First-principles data

[DFT-HSE06] CoNi₄Cu₃ (112̄0) (P3m1, trigonal), 3.7 Å film: density of electronic states g(E) within roughly 0.2 eV on either side of the Fermi level = 0.186 states/eV per atom, spin polarisation in the vicinity of the Fermi level = -11.83 %, max. atomic spin moment ms = 2.244 Bohr magnetons
[DFT-HSE06] CaCu₂SiS₄ (I4̄2m, tetragonal), substitutional palladium impurity at the copper site (PdCu), 1 in 8: computed highest occupied to lowest unoccupied eigenvalue gap = 1.386 eV, total magnetization of the cell = 1 Bohr magnetons, max. atomic spin moment ms = 0.571 Bohr magnetons
[DFT-PBEsol] scheelite-type BaMoO4 (I41/a), Cd substituting for Mo, 1 in 4: total magnetization of the cell = 4 Bohr magnetons, max. atomic spin moment ms = 0.754 Bohr magnetons
[DFT-HSE06] orthorhombic lanthanum titanium trioxide (100), 8.4 Å film: computed band gap Eg = 0.00 eV; vs experiment: bulk LaTiO3 (orthorhombic perovskite, Pbnm, Pnma): band gap = 0.2 eV